Computed values

cubic La$_2$O$_3$, interstitial platinum atom (Pt$_{\mathrm{i}}$)
functional: r2SCAN with HSE06 band edges
remark: a lower state may be missing; spin-orbit coupling matters here, and is left out; less sure for a partly filled d or f shell; r2SCAN misplaces the host's 4f levels; the host's gap may be too narrow
(2+/0) defect level above the top of the valence band: 2.07 eV
(2+/0) defect level below the bottom of the conduction band: 2.86 eV

non-crystalline Ga-Zn oxide of metal composition Ga:Zn = 2:1, Zn atom (neighbours O at 1.91, 1.93, 1.99 and 2.05 Å; nearest metal Zn at 2.97 Å; 2.57 Å from the defect) at interstitial H (charge +1; as a hydroxyl; nearest metals Ga at 2.4 Å, Ga at 2.6 Å, Zn at 2.6 Å, Ga at 2.6 Å and Zn at 3.2 Å)
functional: r²SCAN
remark: not checked against measurements; a learned potential made the glass; without the cell's charged background, about 0.2 eV higher per unit of positive charge; with the core hole its sign may differ
Zn 1s binding energy shift without final-state effects, relative to the Zn average in the defect-free film: -0.23 eV
initial-state ΔBE(Zn 1s) vs. the same atom without the defect: 0.64 eV